DFT results

Q: What does r2SCAN+rVV10 give for amorphous Zn74In13W13 oxide (remark: a learned potential made the glass; this method failed its lab check; its conductivities tend to be low)?
A: The Allen–Feldman (AF) thermal conductivity at T = 300 K is 0.683 W/mK and the heat diffusivity at 300 K is 0.265 mm²/s.

Task: estimate the r2SCAN+rVV10 result for amorphous Hf37La31Al25Ba7 oxide (remark: a learned potential made the glass; this method failed its lab check; its conductivities tend to be low).
Answer: Allen–Feldman (AF) thermal conductivity at T = 300 K 0.722 W/mK and heat diffusivity at 300 K 0.319 mm²/s

Q: What does r2SCAN+rVV10 give for a-Ti0.71Nb0.09Te0.2O2.045 (remark: a learned potential made the glass; this method failed its lab check; its conductivities tend to be low)?
A: The Allen–Feldman (AF) thermal conductivity at T = 300 K is 0.906 W/mK and the heat diffusivity at 300 K is 0.384 mm²/s.

Q: What does r2SCAN+rVV10 give for a-Ge0.22As0.19Te0.28Se0.31 (remark: a learned potential made the glass; this method failed its lab check; its conductivities tend to be low)?
A: The Allen–Feldman (AF) thermal conductivity at T = 300 K is 0.134 W/mK and the heat diffusivity at 300 K is 0.105 mm²/s.